- unsupported 6-cation-layer (111) slab cleaved from ferroelectric o-ZrO₂ (Pca21), bulk P ∥ c, 1×2 cell, 2 × [OH⁻(ads) on the +P face, H⁺(ads) on the −P face] + 2 Al_Zr + 1 V_O per 92 Å² cell, central layers doped: r2SCAN+rVV10 (remark: not checked against measurements) mean effective coordination number of Al 5.0, mean bond length of Al 1.915 Å, mean Bader charge of Al 2.51 e, shortest distance from Al to Al 3.95 Å, shortest distance from Al to O vacancy 2.51 Å, mean change in the bond vectors far from the dopants 0.03 Å
- a free-standing (-111) film of 6 cation layers cut from monoclinic (P21/c) HfO2, with 2 H2O taken up on each face, doped with 2 Al for Hf and 1 O vacancy per 44 Å² cell, dopants in the outermost cation layer: r2SCAN+rVV10 (remark: not checked against measurements; includes a lasting rearrangement of the host) mean effective coordination number of Al 4.5, mean bond length of Al 1.819 Å, mean Bader charge of Al 2.50 e, shortest distance from Al to Al 2.60 Å, shortest distance from Al to O vacancy 2.31 Å, mean change in the bond vectors far from the dopants 0.00 Å